## interfacial Sb in the Mo(110)/Ti-TiN(111) coincidence interface (Ti-terminated TiN), 1 solute per 0.98 nm², 14:13 surface unit cell match, twist angle 0.8°, TiN strain 0.2% and -2.7%
DFT-r2SCAN results
remark: this method missed its lab check; an idealized interface, with no sites tried inside the TiN
change in ideal work of separation per segregant atom, Rice-Wang thermodynamic model, segregant on the Mo fracture surface (negative if embrittling): -1.83 eV
change in work of separation per unit area (solute on the Mo fracture surface): -0.30 J m-2

## S on O's site near the interface of amorphous HfO2 on monolayer MoS2, 0.9 Å into the amorphous HfO2 from interface 2, at a site bonded to 3 Hf
r2SCAN+rVV10 results
remark: one site in one model; a nearby site is lower; a lower state of another sort isn't counted; includes a wider rearrangement of the stack; the same calculation in HSE06 missed its lab check
trap level E_t(+2/0) measured from E_V of the MoS₂ monolayer: 1.14 eV